Simulation summary

HISS gives interstitial H near the interface of amorphous HfO2 on amorphous In2O3 (5.4 Å into the amorphous HfO2 from interface 2, bonded to 1 O at charge +1, bonded to 2 Hf at charge -1) (remark: one site in one model; shallow levels aren't counted) a charge state stable throughout the band gap of amorphous In2O3 of 1 e.